First-principles data

## rhombohedral Al2As5Ga5Sb2 in R3m, rhombohedral
PET-OMAD-S+D3(BJ) (machine-learned potential) results
bulk modulus B: 64 GPa

## orthorhombic AsSb2SeY4 in Imma, orthorhombic, Imma order with 62% unlike pairs
PBEsol results
bulk modulus B: 74 GPa

## monoclinic Cu2K2S4Zr in C2/m, monoclinic
PET-OMat-S (machine-learned potential) results
bulk modulus B: 46 GPa

## trigonal AlInSi2Te6 in P312, trigonal
MACE-MPA-0+D3(BJ) (machine-learned potential) results
bulk modulus B: 34 GPa

## orthorhombic GeRb2Sb2 in Ibam, orthorhombic
PBEsol results
bulk modulus B: 16 GPa

## monoclinic Ge6S3Se2Te in Cm, monoclinic
PET-OMAD-S (machine-learned potential) results
bulk modulus B: 42 GPa

## tetragonal Ag5Mg4Ti in P4/mmm, tetragonal
PET-OMat-S (machine-learned potential) results
remark: doubtful: it relaxed to a cell whose proportions differ from the given one's by over 8%
bulk modulus B: 69 GPa

## tetragonal LiLuSn2 in P4/nmm, tetragonal
r2SCAN results
bulk modulus B: 53 GPa

## cubic Ba2IKO6 in Fm-3m, cubic
WC results
bulk modulus B: 80 GPa

## orthorhombic IrTa in Cmcm, orthorhombic
HSE03 results
bulk modulus B: 282 GPa

## monoclinic Cr3Ge5Se2Te6 in Cm, monoclinic
PET-OMat-S (machine-learned potential) results
bulk modulus B: 40 GPa

## cubic stannic oxide (SnO2) in Fd-3m, cubic
PBEsol results
bulk modulus B: 89 GPa
experimental value: SnO2 (cassiterite, P42/mnm): bulk modulus 200 GPa (isothermal)

## PdIn in P6/mmm
MACE-MPA-0 (machine-learned potential) results
bulk modulus B: 82 GPa

## rhombohedral AgBi4Cu2 in R-3m, rhombohedral
r2SCAN results
bulk modulus B: 66 GPa

## CoAu3Sn4 in P-3m1
MACE-MPA-0 (machine-learned potential) results
bulk modulus B: 81 GPa

## trigonal indium(II) sulfide (InS) in P-3m1, trigonal
rev-vdW-DF2 results
bulk modulus B: 29 GPa

## tetragonal AlCaPt2Sn in P4/nmm, tetragonal
PBEsol results
bulk modulus B: 105 GPa

## hexagonal As2Ba3BiNa3 in P-62m, hexagonal
MACE-MPA-0+D3(BJ) (machine-learned potential) results
bulk modulus B: 26 GPa

## LuRu2GeSi in I4mm
SevenNet-0 (machine-learned potential) results
bulk modulus B: 147 GPa

## tetragonal C2CuRb in P42/mmc, tetragonal
HSE06 results
bulk modulus B: 28 GPa

## cubic CrNbZn4 in F-43m, cubic
PET-OMat-S (machine-learned potential) results
bulk modulus B: 101 GPa

## Y4SnAsS2 in P2/m
r2SCAN results
bulk modulus B: 75 GPa

## tetragonal Pd3Sb4Sr2Zr in P-4m2, tetragonal
optPBE-vdW results
bulk modulus B: 71 GPa

## cubic GeMnRhTi in F-43m, cubic
BLYP results
bulk modulus B: 160 GPa